PET-MAD-S 1.6 (machine-learned potential) run on Mo6RuAl (Pm-3) finished: enthalpy of formation = -0.14 eV per atom